First-principles data

formula; space group; case; functional; remark; result
Al4Ru5Ti; P4/mmm, no. 123; -; HSE06 hybrid DFT; -; density of states within about 0.4 eV of the Fermi level 0.519 states/eV per atom
Mn3Mo2CrFe6; Immm, no. 71; -; r2SCAN meta-GGA; doubtful; "density of states within about 0.4 eV of the Fermi level 0.959 states/eV per atom; spin polarisation near the Fermi level -0.01 %; shear modulus (Hill average) 48.30 GPa; Young's modulus (Hill average) 127.8 GPa; highest zone-centre vibration of the computed cell 292.3 cm⁻¹; largest spin moment on one atom 2.994 μB"
2H-TaS2; P63/mmc; Mo substituting for Ta, 1 in 8; r2SCAN meta-GGA; doubtful: the cells may differ in a second way, such as a distortion that only some of them made, so their differences needn't come from the stated change; density of states within about 0.4 eV of the Fermi level 0.556 states/eV per atom
GaZnSr; Imm2, no. 44; -; HISS; -; density of states within about 0.4 eV of the Fermi level 0.330 states/eV per atom
HfV6Ga6; Immm; -; r2SCAN meta-GGA; -; density of states within about 0.4 eV of the Fermi level 0.790 states/eV per atom
Pd5Ti3; P4/mmm, no. 123; In_Ti (next to 10 Pd and 4 Ti), 1 in every 12 substituted; r2SCAN meta-GGA; -; density of states within about 0.4 eV of the Fermi level 0.735 states/eV per atom
ordered In0.5Al0.5P0.75Sb0.25; R3m, no. 160; As_Sb, 1 in every 4 substituted; r2SCAN-L; -; density of states within about 0.4 eV of the Fermi level 0.040 states/eV per atom
AlIn2Zr3; P4/mmm, no. 123; -; r2SCAN meta-GGA; -; "density of states within about 0.4 eV of the Fermi level 0.643 states/eV per atom; shear modulus (Hill average) 56.81 GPa; Young's modulus (Hill average) 144.0 GPa; elastic constant C11 172.4 GPa; elastic constant C12 65.50 GPa; elastic constant C13 74.08 GPa"
ordered Hf0.5Ti0.5NiCuIn; P-4m2, no. 115; Tl_In (site 1 of 2), 1 in every 8 substituted; DFT-LDA; -; density of states within about 0.4 eV of the Fermi level 0.485 states/eV per atom
Mn4GeS8; F-43m, no. 216; -; r2SCAN+rVV10; -; "density of states within about 0.4 eV of the Fermi level 0.441 states/eV per atom; spin polarisation near the Fermi level 75.94 %; largest spin moment on one atom 3.787 μB"
W2Nb; P-3m1, no. 164; -; vdW-DF3-opt2; -; density of states within about 0.4 eV of the Fermi level 0.490 states/eV per atom
SnHgSr; Cmc21, no. 36; La_Sr, 1 in every 8 substituted; optB88-vdW; -; density of states within about 0.4 eV of the Fermi level 0.389 states/eV per atom
SrAg8Ga4; C2/m; neutral Ag vacancy (14-fold site), 26-atom cell; rev-vdW-DF2; -; density of states within about 0.4 eV of the Fermi level 0.320 states/eV per atom
NiWV2; P4/mmm, no. 123; -; HSE06 hybrid DFT; -; density of states within about 0.4 eV of the Fermi level 0.855 states/eV per atom
GaIr3Y2; R-3m, no. 166; -; DFT-LDA; -; density of states within about 0.4 eV of the Fermi level 0.630 states/eV per atom
Al6Zn2Sr; P4/mmm, no. 123; -; r2SCAN meta-GGA; doubtful; density of states within about 0.4 eV of the Fermi level 0.382 states/eV per atom
Al2Mo2V3Nb; C2, no. 5; -; r2SCAN meta-GGA; -; "density of states within about 0.4 eV of the Fermi level 1.089 states/eV per atom; energy of mixing from V2MoAl and Nb2MoAl in the Ama2 structure 12.10 meV/atom"
MnZr6Si2; P31m, no. 157; -; DFT-LDA; -; density of states within about 0.4 eV of the Fermi level 1.075 states/eV per atom
CsCl-type CoTi; -; Ag_Ti, 25% Ag doping; revTPSS; -; "density of states within about 0.4 eV of the Fermi level 0.771 states/eV per atom; spin polarisation near the Fermi level 2.69 %; net spin moment of the cell 0.471 μB; largest spin moment on one atom 0.208 μB"
Ga6Y2La; P-31m, no. 162; neutral La_Y, 27 atoms per supercell; HSE06 hybrid DFT; -; density of states within about 0.4 eV of the Fermi level 0.355 states/eV per atom
Sn3AuPt4La2; P-4m2, no. 115; neutral v_Pt (site 3 of 3), 30 atoms per supercell; HSE06 hybrid DFT; -; density of states within about 0.4 eV of the Fermi level 0.510 states/eV per atom
SnTi2N; P63/mmc, no. 194; As_Sn, 1 in every 8 substituted; DFT-LDA; -; density of states within about 0.4 eV of the Fermi level 0.649 states/eV per atom
Zr2S; P-3m1, no. 164; Te_S, 1 in every 9 substituted; r2SCAN meta-GGA; -; density of states within about 0.4 eV of the Fermi level 0.438 states/eV per atom
Al3Cu2PdZr2Sc; Amm2, no. 38; Au_Pd, 1 in every 4 substituted; HSEsol; -; density of states within about 0.4 eV of the Fermi level 0.478 states/eV per atom